{"compound": "a-In–Ga–Zn–O with cation ratio In:Ga:Zn = 1:2:1", "system": "Ga atom (bonded to 4 O; to 5 O without the defect; 3.78 Å from the defect) at an O vacancy holding one H (charge -1; as H on metal; the missing O was bonded to 2 In and 1 Ga; nearest metals Ga at 1.6 Å, In at 1.9 Å, In at 2.3 Å, In at 3.2 Å and Zn at 3.3 Å)", "method": "r²SCAN", "remark": "not checked against measurements; a learned potential made the glass; metals trap two of the electrons, and in HSE06 such forms are almost never as stable as charge +1; without the cell's charged background, about 0.2 eV higher per unit of positive charge; with the core hole its sign may differ", "Ga 1s XPS binding energy shift (initial-state approximation) referenced to the mean of all Ga sites in the defect-free film [eV]": -0.21, "initial-state Ga 1s core-level binding energy shift relative to the same atom in the defect-free structure [eV]": 0.04}
{"compound": "pristine Ru(0001)", "system": "inhibitor layer of FC6H4NH2 (bound by FC6H4NH2 → C6H5NF* + ½ H2), cell footprint 1.57 nm²", "method": "rev-vdW-DF2//r²SCAN+rVV10", "remark": "r2SCAN+rVV10 missed its lab check on layers' densities and losses", "differential reaction energy per molecule between coverages of 0 and 0.6 nm⁻² [eV]": -2.26, "differential reaction energy per molecule between coverages of 0.6 and 1.3 nm⁻² [eV]": -2.21, "differential reaction energy per molecule between coverages of 1.3 and 1.9 nm⁻² [eV]": -2.09, "differential reaction energy per molecule between coverages of 1.9 and 2.5 nm⁻² [eV]": -0.76, "differential reaction energy per molecule between coverages of 2.5 and 3.2 nm⁻² [eV]": -0.37}
{"compound": "monoclinic HfO₂", "system": "Ru dopant on a Hf site, ground-state configuration in each charge state", "method": "HSE06", "remark": "not checked against measurements", "(+/0) charge transition level above the VBM [eV]": 1.78, "pressure coefficient of the (+1/0) charge transition level with respect to the valence band edge [meV/GPa]": 1, "pressure coefficient of EC − ε(+1/0) [meV/GPa]": -1}
{"compound": "gaseous Ti(OEt)⁻", "system": "triplet, anion of: ethoxotitanium", "method": "ωB97X-D3(BJ)", "q_Hirshfeld(Ti) [e]": -0.56, "Hirshfeld fragment charge of the ethoxido ligand [e]": -0.44, "unpaired spin population on titanium from Hirshfeld analysis": 1.97, "Hirshfeld ρ_spin(OEt)": 0.03}
{"compound": "amorphous Si3N4 with 4.3 NH2 and 4.3 NH per nm²", "system": "reaction RuCpEt(CO)2 → RuC9H10O2* (in which the surface's Si-N bond parts; RuCpEt(CO)2 = dicarbonyl(cyclopentadienyl)(ethyl)ruthenium) at a full inhibitor layer of acetic acid (bound by AcOH + NH2* → C2H3O2* + NH3; 4.3 per nm²), less one molecule per cell,, 1.16 nm² cell, gas at 10 Pa", "method": "transition-state theory on rev-vdW-DF2//r²SCAN+rVV10", "remark": "not checked against measurements; its edge-sharing tetrahedra may be unusually reactive; one patch of a glass that a learned potential made; the slab has a lower form; with estimated vibrations", "Arrhenius activation energy for reaction from the adsorbed state (250 °C) [eV]": 1.43, "log10[k(250 °C)/s⁻¹] for the adsorbed precursor state reacting": -2.7, "lg(k_rev/s⁻¹), T = 250 °C": 0.0, "log10 of the one-way (forward) rate per site in s⁻¹ at 250 °C, with no reverse reaction": -10.6}
{"compound": "the reaction cyclo[CH(CH2CH3)CH2CH2CH2CH2]* → cyclo[C(CH2CH3)CH2CH2CH2CH2]* + H* on Ni-terminated δ-Ni2Si(100) (axes b < a < c)", "method": "optB88-vdW//rev-vdW-DF2", "remark": "the same calculation in rev-vdW-DF2 missed its lab check", "activation energy from the adsorbed reactant [eV]": 1.02, "ETS − E(gas-phase reactant) [eV]": 0.03}
{"compound": "Rh(PF₃)₂ on the Al/Rh-terminated (110) surface of RhAl", "method": "RPBE//rev-vdW-DF2", "remark": "the same calculation in rev-vdW-DF2 missed its lab check", "formation energy taking Rh(s), HF(g), PH₃(g) and H₂(g) as the reference states [eV]": -3.72}
{"compound": "RuAl", "space_group": "Pm-3m", "system": "in uniaxial strain normal to (111), lateral lattice held", "method": "PBEsol", "remark": "past the first instability in r2SCAN", "true stress σ at a tensile strain of 18% [GPa]": 32.0, "true stress σ at a tensile strain of 21% [GPa]": 32.6, "true stress σ at a tensile strain of 24% [GPa]": 32.7, "true stress σ at a tensile strain of 27% [GPa]": 32.9, "true stress σ at a tensile strain of 30% [GPa]": 33.0, "true stress σ at a tensile strain of 33% [GPa]": 33.0}
{"compound": "the reaction Ta(N(CH3)2)5(NH2)* → Ta(N(CH3)2)5* + NH2* on N-terminated ε-TaN(10-11)", "method": "rev-vdW-DF2", "remark": "this method puts whole depositions too far uphill", "reaction energy E_rxn, non-interacting separate adsorbates [eV]": -1.32}
{"compound": "Si(111) surface with each topmost Si atom bonded to one H atom", "system": "etch step (*Si)GeHF2 + HF(g) → *SiH + GeHF3(g) (HF breaking the last Ge-Si back bond), computational cell spanning 1.15 nm² in the surface plane", "method": "r²SCAN+rVV10", "remark": "its k-points omit Γ, so the gap may be too wide", "E_HOMO (slab, before reaction, vs. vacuum) [eV]": -5.51, "vacuum-aligned LUMO level of the starting slab [eV]": -4.08, "highest occupied orbital energy ε_HOMO of the slab relative to E_vac (post-step, any volatile product removed) [eV]": -5.05}
{"compound": "gas-phase ligand exchange between WF₆ and SiH₂Cl₂ to form WClF₅ and SiH₂ClF", "method": "CCSD(T)//ωB97X-D3(BJ)", "remark": "not checked against measurements", "heat of reaction ΔH at 298 K [kJ mol⁻¹]": -10.2}
{"compound": "bare W(110) versus hydroxylated monoclinic ZrO₂(1̄11), with 4.5 bridging OH per nm²", "system": "initial uptake of tetrakis(dimethylamido)hafnium after the inhibitor bis(dimethylamino)dimethylsilane (100 Pa; a full layer wherever it stays), partial pressure of the precursor: 10 Pa", "method": "transition-state theory on r²SCAN+rVV10 (no better than guessing on published processes)", "remark": "this method missed its lab check on sticking probabilities; first steps on ideal surfaces, not a film's selectivity; this approach missed its lab check on selectivity; uptake on W(110) may be too high; uptake on ZrO2 may be too low", "log10 uptake rate on W(110) minus log10 uptake rate on ZrO₂ at 150 °C": 33.5, "log10 uptake rate on W(110) minus log10 uptake rate on ZrO₂ at 250 °C": 27.3}